DFT results

Within rev-vdW-DF2, a 2D slab of Bi2Te3 (bilayer, parallel stacking, Te above subsurface Te) is found to have an electron affinity of 4.6 eV. A 2D slab of AuInSe2 was studied in PBE+D3(BJ) (remark: doubtful: the k-mesh, or the interpolation on it, may be too coarse), where its electron affinity equals 4.4 eV. Within r2SCAN+rVV10, a 2D slab of GeBi2SeTe3 (remark: doubtful) is found to have an electron affinity of 4.1 eV. Within rev-vdW-DF2, a sheet of CrPCl (two layers, turned 180°, P over P) (remark: doubtful) is found to have an electron affinity of 6.4 eV. A 2D slab of WSeTe (bilayer, one layer rotated by 180°, Se at the hollow site) was studied in rev-vdW-DF2 (remark: doubtful), where its electron affinity equals 3.4 eV. A 2D slab of MoSe2 (2L, parallel orientation, Se eclipsing Se) was studied in GGA-PBE, where its electron affinity equals 3.9 eV. A 2D slab of InGaTe2 (2L, parallel orientation, Te eclipsing Te) was studied in r2SCAN+D4 (remark: doubtful), where its electron affinity equals 3.8 eV. Within HSE06+D3(BJ), a 2D slab of InGaS2 (remark: doubtful) is found to have an electron affinity of 3.9 eV. A sheet of SnS2 was studied in PBE+D3(BJ), where its electron affinity equals 5.2 eV. Within HSE, a 2D slab of MoS2 (2L, θ = 0°, S-over-hollow registry) (remark: doubtful) is found to have an electron affinity of 4.0 eV. Within HSE, a 2D slab of Bi2SeTe2 (2L, parallel, top-layer Te over bottom-layer Bi) is found to have an electron affinity of 4.4 eV. A 2D slab of PtS2 (180°-twisted bilayer, S-on-S stacking) was studied in DFT-LDA, where its electron affinity equals 5.0 eV. A 2D slab of InSe (2L, θ = 0°, Se-over-hollow registry) was studied in r²SCAN, where its electron affinity equals 4.5 eV. Within HSE06@PBE, a sheet of WSe2 (two layers, parallel, Se over a hollow) is found to have an electron affinity of 3.3 eV. A sheet of Sb2SeTe2 (two layers, parallel, Se over Sb) was studied in PBE+D3 (remark: doubtful), where its electron affinity equals 3.8 eV.